Computed values

amorphous SiO2 with 4.1×10¹⁴ OH/cm², tricarbonyl(cycloheptatriene)molybdenum adsorbed, 1.45 nm² periodic slab model; r²SCAN+rVV10 (remark: not checked against measurements; one patch of a glass that a learned potential made; the slab has a lower form); energy of molecular adsorption, with negative values meaning bound -1.15 eV
clean W(110) surface, HfCl4 adsorbed on a full inhibitor layer of isopropanol (bound by iPrOH → C3H7O* + ½ H2; 4.0 per nm²), less one molecule per cell,, 1.48 nm² periodic slab model; rev-vdW-DF2//r²SCAN+rVV10 (remark: not checked against measurements); energy of molecular adsorption, with negative values meaning bound -0.31 eV